According to r2SCAN meta-GGA, orthorhombic Sr4Mn4O11 [#38] has a net magnetic moment μ of 0.00 μB per atom.
At the r2SCAN meta-GGA level, tetragonal EuIr2Si2 [#139] (remark: the magnetic order is undecided) shows a net magnetic moment μ of 0.00 μB per atom.